First-principles data

At the rSCAN level, RuAl2 in Fddd (remark: doubtful: it includes the strain energy of another functional's geometry) shows an energy relative to the I4/mmm phase of -24.54 meV/atom. At the RPA@r²SCAN level, cubic titanium trialuminide shows an energy relative to the I4/mmm phase of 32.71 meV/atom.